1. zinc-blende AlAs in F-43m, La on Al's site: DD-RSH-CAM nearest-neighbour La–As distance, charge state +1 2.82 angstrom, off-centre displacement of the La atom at charge +1 0.88 angstrom, nearest-neighbour La–As distance, charge state 0 2.78 angstrom, off-centre displacement of the La atom at charge 0 0.94 angstrom
2. indium(III) arsenide, lanthanum substitutional on indium (La_{In}): HSE06 (remark: this charge state isn't settled) nearest-neighbour La–As distance, charge state 0 2.82 angstrom, off-centre displacement of the La atom at charge 0 0.35 angstrom
3. zinc-blende GaAs in F-43m, La on Ga's site: DD-RSH-CAM (remark: this charge state isn't settled) nearest-neighbour La–As distance, charge state +2 2.86 angstrom, off-centre displacement of the La atom at charge +2 1.21 angstrom, nearest-neighbour La–As distance, charge state 0 2.76 angstrom, off-centre displacement of the La atom at charge 0 1.18 angstrom
4. In3AlAs4 in P-43m, La on In's site, an ordered alloy: r2SCAN+rVV10 nearest-neighbour La–As distance, charge state 0 2.88 angstrom, off-centre displacement of the La atom at charge 0 0.08 angstrom